| compound | symmetry | theory | vibrational free energy at 50 K [meV atom⁻¹] | vibrational free energy at 100 K [meV atom⁻¹] | vibrational free energy at 200 K [meV atom⁻¹] | vibrational free energy at 298 K [meV atom⁻¹] | vibrational free energy at 600 K [meV atom⁻¹] | vibrational free energy at 1000 K [meV atom⁻¹] |
|---|---|---|---|---|---|---|---|---|
| Li2CdSiO4 | Pnma | DFT-r2SCAN | 81 | 80 | 72 | 58 | -17 | -170 |